Simulation summary

| Crystal | Space group | System | Method | Remark | Result | measured |
|---|---|---|---|---|---|---|
| Ag2LiSbS4 | No. 121 | - | HSE06 | - | calculated bandgap energy 1.60 eV | - |
| Cu4Te3 | No. 59 | - | r2SCAN | - | volume per atom 20.8 A^3/atom | - |
| Bi3ScS6 | R-3 | - | r2SCAN+rVV10 | - | r2SCAN phonon thermal conductivity in the a direction at room temperature from Boltzmann transport theory 1.42 W/m·K; lattice contribution to the thermal conductivity along b at room temperature (Boltzmann transport, r2SCAN meta-GGA) 1.42 W/m·K; lattice contribution to the c-axis thermal conductivity at room temperature from Boltzmann transport theory at the r2SCAN level 1.25 W/m·K; cutoff MFP giving half of the total lattice thermal conductivity at room temperature by the BTE with the r2SCAN meta-GGA 45.2 nm; average lattice thermal conductivity κ_L at room temperature without isotope scattering (Boltzmann transport equation, r2SCAN) 1.36 W/m·K; proportion of heat-carrying phonon scattering due to four-phonon interactions in an r2SCAN BTE calculation at room temperature 9.7 % | - |
| B7O3N5(20-25) slab | No. 160 | - | r2SCAN | may be polar | surface formation energy 2.55 J m⁻² | - |
| La4Se4I | No. 87 | - | r2SCAN | - | density 5.66 g/cm^3; ΔE vs. competing phases 68 meV atom⁻¹; atomization energy per atom 5.14 eV per atom; density of states at the Fermi energy 0.44 per eV per atom | - |
| Zr2YN3 | No. 123 | spin-orbit: if heavy | r2SCAN with the coupling to phonons | - | Sommerfeld coefficient γ (r2SCAN, SOC-corrected where applicable) 6.81 mJ/(mol K²) | - |
| LiBiSiS4 | P4/nbm | (100) surface | r2SCAN+rVV10 | - | ionization potential 6.70 eV | - |
| TaCdBa2O6 | No. 225 | - | r2SCAN+rVV10 | - | density 7.59 g/cm^3; ΔE vs. competing phases 79 meV atom⁻¹; atomization energy per atom 5.85 eV per atom; density of states at the Fermi energy 0.41 per eV per atom | - |
| Zr2O3S | P4/nmm | - | r2SCAN | - | calculated Kane parameter E_p for the transition across the lowest direct bandgap 0.00 eV | - |
| LaMoO4 | C2/c | - | r2SCAN+U | - | formation energy per atom -2.87 eV per atom | - |
| NaKSb2Se4 | No. 1 | - | HSE06 | - | calculated bandgap energy 1.69 eV | - |
| Ti3Mn2NiSb3 | Imm2 | - | r2SCAN | - | calculated bandgap energy 0.00 eV | - |
| half-Heusler MgAuSn | F-43m | - | r2SCAN | - | ρ_ph(300 K) along the best-conducting direction (r2SCAN) 7.43 μΩ cm; ρ_max/ρ_min over crystal directions in r2SCAN 1.00; r2SCAN electron-phonon resistivity at 77 K in the Ziman approximation 1.34 μΩ cm; temperature coefficient of resistivity (TCR) due to electron-phonon scattering at room temperature, calculated with r2SCAN 0.354 % per K; r2SCAN Drude scattering time τ at room temperature 14.3 fs; r2SCAN plasma frequency 6.79 eV | - |
| Ga6Mg5O14 | No. 12 | - | r2SCAN | - | density 5.02 g/cm^3; ΔE vs. competing phases 46 meV atom⁻¹; atomization energy per atom 5.05 eV per atom | - |
| Ti2Sr3O6 | No. 44 | double counting: following, bands: r2scan, kelvin: 600, wavelength: 633 | r2SCAN+DMFT at 600 K with no U on the anions, paramagnetic, from the conductivity under 0.5 eV | - | DMFT plasma frequency from the optical conductivity below 0.5 eV 2.12 eV | - |
| Ag2ScInTe4 | I-42m | - | r2SCAN+rVV10 | - | formation energy per atom -0.52 eV per atom | - |
| GeSe | No. 166 | - | r2SCAN+rVV10 | - | formation energy per atom -0.24 eV per atom | GeSe (Pnma): formation enthalpy -50.3 kJ/mol, or -0.261 eV/atom (298.15 K, fluorine combustion calorimetry) |
| Fe3PdN | Pm-3m | - | r2SCAN | - | maximum atomic magnetic moment μ_max 2.70 Bohr magnetons; net magnetization 1.80 T; unsigned degree of spin polarisation at E_F 80 %; energy of the lowest non-ferromagnetic order relative to the ferromagnetic state 115 meV per magnetic atom | - |
| PtSiS | No. 61 | - | r2SCAN+rVV10 | - | formation energy per atom -0.83 eV per atom | - |
| ZnCdSiTe4 | No. 82 | - | r2SCAN | - | density 5.20 g/cm^3; ΔE vs. competing phases 17 meV atom⁻¹; atomization energy per atom 2.68 eV per atom | - |
| La4O5Te | No. 164 | - | r2SCAN | - | volume per atom 19.3 A^3/atom | - |
| Sr4Sb2Te | I-42d | - | r2SCAN+rVV10 | - | density 4.87 g/cm^3; ΔE vs. competing phases -33 meV atom⁻¹; atomization energy per atom 3.78 eV per atom | - |
| Al7O3N5 | R3m | - | DD-RSH-CAM | - | calculated E_g^dir − E_g (DD-RSH-CAM) 0.04 eV | - |
| NiCoMgLiGe2 | No. 99 | - | r2SCAN | - | shear modulus 33 GPa; modulus of elasticity 87 GPa | - |
| CuGaSe2 | P-4m2 | temperature: 300 | Boltzmann equation in PET-MAD, on a structure that the potential relaxed and DFT didn't | - | mean lattice thermal conductivity κ_L at room temperature (BTE, machine learning potential) 7.51 W/m·K; κ_L along the highest-κ_L direction (BTE, MLIP, 300 K) 7.83 W/m·K; smallest principal value of the MLIP-based BTE lattice thermal conductivity tensor at room temperature 6.87 W/m·K; κ_L,max/κ_L,min at room temperature (MLIP, BTE) 1.14; directionally averaged lattice thermal conductivity κ_L of the isotopically pure crystal at room temperature from the phonon BTE with an ML potential 7.60 W/m·K; mean relative phonon linewidth at room temperature (BTE, machine-learning potential) 2.25 % | - |
| Zn2PdO3 | Immm | - | r2SCAN+rVV10 | - | shear modulus 31 GPa; modulus of elasticity 86 GPa | - |
| Sn6CaBa | No. 123 | - | r2SCAN | - | B_0 45 GPa | - |
| AlOF | P-6m2 | - | r2SCAN | - | volume per atom 10.3 A^3/atom | - |
| VGa3Sb4 | P-43m | - | r2SCAN+rVV10 | - | shear modulus 25 GPa; modulus of elasticity 64 GPa | - |
| MgK4S3(20-1) slab | No. 12 | - | r2SCAN | - | ionization potential 3.34 eV | - |
| SnHgSr2 | No. 225 | temperature: 600, bands: hse06, carriers: holes, doping: 19 | perturbation theory (r2SCAN) | - | ε_∞ (AMSET input) 47.2 | - |
| CrNiAs2 | P-3m1 | - | r2SCAN | - | volume per atom 15.4 A^3/atom | - |